Simulation summary

MnI2, sheet, on the lattice of MgI2; DFT (PBEsol); electron affinity: 4.40 eV